Calculated properties

At the r2SCAN meta-GGA level, NaZnPO4 (space group P21/c) shows a gravimetric heat capacity at constant volume (298 K) of 0.664 J g⁻¹ K⁻¹. According to r2SCAN meta-GGA, Ba₂Ag₂SeSF₂ (space group P4mm, #99) has a mean LO phonon frequency ω_LO of 28 meV. According to r2SCAN meta-GGA, YAuIn (space group P6̄2m, #189) has an Y-projected mean phonon frequency of 129 cm-1, an Au-projected mean phonon frequency of 82 cm-1 and an In-projected mean phonon frequency of 115 cm-1. At the r2SCAN+U level, gaspéite (nickel(II) carbonate) shows a vibrational free energy F_vib at T = 50 K of 109 meV/atom, a vibrational free energy F_vib at T = 100 K of 108 meV/atom, a vibrational free energy F_vib at T = 200 K of 103 meV/atom, a vibrational free energy F_vib at T = 298 K of 92 meV/atom, a vibrational free energy F_vib at T = 600 K of 28 meV/atom and a vibrational free energy F_vib at T = 1000 K of -105 meV/atom. At the r2SCAN + spin-orbit coupling level, conduction electrons in thallous oxide (space group R3̄m, #166) (remark: The undoped crystal's own electrons and holes change the coefficient by 10 μV/K or more up to 10¹⁸ per cm³ at 600 K and up to 10¹⁹ at 900 K, and the second set's often at heavier doping and lower temperature too. Those values hang on the gap, and on giving electrons and holes the same relaxation time. r2SCAN usually makes a gap too narrow. HSE06 gives these bands a gap of 0.89 eV) shows a 300 K Seebeck coefficient when doped to 1e+18 carriers per cubic centimeter of -451 μV K⁻¹, a 300 K Seebeck coefficient when doped to 1e+19 carriers per cubic centimeter of -256 μV K⁻¹, a 300 K Seebeck coefficient when doped to 1e+20 carriers per cubic centimeter of -94 μV K⁻¹ and a 300 K Seebeck coefficient when doped to 1e+21 carriers per cubic centimeter of -29 μV K⁻¹. At the r2SCAN meta-GGA level, K2Zr(IO3)6 (space group R-3) shows a static dielectric constant of 15.0. According to r2SCAN meta-GGA, Cu₂SiO₃ (space group Imm2, #44) has an index of refraction for a-polarized light of 2.198, a n (E ∥ b) of 2.041 and a n_c of 2.219. According to r2SCAN+rVV10, antimony pentafluoride (space group C2/c, #15) (300 K) has a heat-carrier mean free path (median) of 3.4 nm, a median heat-carrier speed of 2.1 km/s and a median heat-carrier lifetime of 1.8 ps. According to r2SCAN meta-GGA, Li₃Ga(BO₃)₂ (space group P1̄, #2) has a static dielectric constant of 6.3. At the HSE06 hybrid DFT level, MnZrO₄ (space group P2/c, #13) shows an ε_∞ of 6.07, an index of refraction (n) of 2.46, an optical anisotropy Δn of 0.228, a normal-incidence reflectivity from ε_∞ of 0.178 and an electronic polarizability of 9.28 Å³ per formula unit. According to r2SCAN meta-GGA, defect chalcopyrite mercury thiogallate has a vibrational frequency with the highest IR intensity of 310 cm-1, an intensity of the strongest IR band of 1101 km/mol, a summed IR intensity ΣI_IR of 2345 km/mol and a maximum polar-mode LO frequency ω_LO of 387 cm-1. At the r2SCAN+rVV10 level, paraelectric antimony sulfide iodide shows a shortest Sb–S distance of 2.48 Å and a shortest Sb–I distance of 3.11 Å. According to HSE06 hybrid DFT, the XPS Al 2p3/2 signal of WAl₁₂ (space group Im3̄, #204) has a binding energy E_B (E_F = 0) of 72.40 eV. At the r2SCAN+rVV10 level, Sc₃AsTe₃ (space group P2₁/m, #11) shows a Fermi-level density of states g(E_F) in the presence of SOC of 0.11 per eV per atom. At the r2SCAN meta-GGA level, Bi2SiO5 (space group Cmc21) shows a 44 component of the elastic stiffness tensor in Voigt notation of 48.2 GPa, a 55 component of the elastic stiffness tensor in Voigt notation of 44.2 GPa and a 66 component of the elastic stiffness tensor in Voigt notation of 62.3 GPa. According to r2SCAN meta-GGA, tetragonal β-bismuth trioxide (300 K) has a lattice component of thermal conductivity (κ_l) of 1.2 W/(m K), an isotopically pure lattice thermal conductivity of 1.2 W/(m K), a phonon thermal conductivity for a grain size of 100 nm of 1.0 W/(m K), a lattice contribution to the thermal diffusivity of 0.59 mm²/s, a C_V per unit volume of 2.04 MJ/(m³ K) and a heat-capacity-weighted anharmonic phonon linewidth as a percentage of frequency of 5.6. According to PBEsol+U, Ca4RhO6 (space group R-3c) (remark: without LO-TO splitting) has a highest Γ-point phonon frequency of 609 cm-1. According to r2SCAN + spin-orbit coupling, conduction electrons in BaSn₂IF₅ (space group Pmma, #51) has a 300 K Seebeck coefficient when doped to 1e+18 carriers per cubic centimeter of -418 μV K⁻¹, a 300 K Seebeck coefficient when doped to 1e+19 carriers per cubic centimeter of -226 μV K⁻¹, a 300 K Seebeck coefficient when doped to 1e+20 carriers per cubic centimeter of -82 μV K⁻¹ and a 300 K Seebeck coefficient when doped to 1e+21 carriers per cubic centimeter of -60 μV K⁻¹. According to r2SCAN meta-GGA, sodium disilicate (space group P2₁/c, #14) (300 K) has a median heat-carrier speed in the most thermally conductive direction of 2.6 km/s and a median lifetime of the phonons responsible for heat conduction along the easiest heat-flow direction of 4.2 ps. At the r2SCAN+rVV10 level, HgZnSe₂ (space group Cm, #8) (remark: without LO-TO splitting) shows a highest Γ-point phonon frequency of 219 cm-1. According to r2SCAN + spin-orbit coupling, hole transport in Rb₂LiVO₄ (space group Cmc2₁, #36) (remark: The holes are so heavy that they may hop rather than move in bands, which the calculation assumes) has a 300 K Seebeck coefficient when doped to 1e+18 carriers per cubic centimeter of 739 μV K⁻¹, a 300 K Seebeck coefficient when doped to 1e+19 carriers per cubic centimeter of 541 μV K⁻¹, a 300 K Seebeck coefficient when doped to 1e+20 carriers per cubic centimeter of 345 μV K⁻¹ and a 300 K Seebeck coefficient when doped to 1e+21 carriers per cubic centimeter of 159 μV K⁻¹. At the r2SCAN meta-GGA level, 3C-silicon carbide shows an electron Fröhlich parameter α_e of 0.304, a conduction-band polaron binding energy of 37 meV, a polaronic electron mass of 0.31 m_e, a Fröhlich electron-phonon coupling parameter for holes of 0.518, a polaronic binding energy of a hole of 63 meV and a polaron-renormalized hole effective mass of 0.85 m_e. At the r2SCAN and r2SCAN+rVV10 level, Ba₂HfTe₂S₂ (space group I4/mmm, #139) shows a static dielectric constant of 25.4. At the r2SCAN + spin-orbit coupling level, conduction electrons in CaYCuTe₃ (space group P2₁/m, #11) (remark: The undoped crystal's own electrons and holes change the coefficient by 10 μV/K or more up to 10¹⁸ per cm³ at 600 K and up to 10¹⁹ at 900 K, and the second set's often at heavier doping and lower temperature too. Those values hang on the gap, and on giving electrons and holes the same relaxation time. r2SCAN usually makes a gap too narrow. HSE06 gives these bands a gap of 0.91 eV) shows a highest power factor normalised by the relaxation time at room temperature of 5.8 ×10¹⁰ W/(m K² s), a highest power factor normalised by the relaxation time at 600 K of 11 ×10¹⁰ W/(m K² s) and a highest power factor normalised by the relaxation time at 900 K of 17 ×10¹⁰ W/(m K² s).